Simulation summary

When VTe2 (vanadium ditelluride) in C2/m, no. 12 is calculated with r2SCAN+rVV10, the bandgap calculated with spin–orbit coupling (SOC) is 0.00 eV.

When Ca2GeS4 in Pnma, no. 62 is calculated with r2SCAN+rVV10 (remark: without LO-TO splitting), the ω_max(Γ) is 412 cm⁻¹.

We ran r2SCAN and r2SCAN+rVV10 on W7MoSe16 in P-6m2, no. 187 and found that its high-frequency dielectric constant is 11.9, its ionic dielectric constant is 0.16, its refractive index (RI) is 3.44, its Δn is 1.298, its R (below Eg) is 0.302 and its αel is 92.8 Å³ per formula unit.

When BiGa3(BO3)4 in R32, no. 155 is calculated with r2SCAN meta-GGA, the mean onsite force constant of the bismuth atoms is 184 N/m, the mean onsite force constant of the gallium atoms is 273 N/m, the mean onsite force constant of the boron atoms is 615 N/m and the mean onsite force constant of the oxygen atoms is 346 N/m.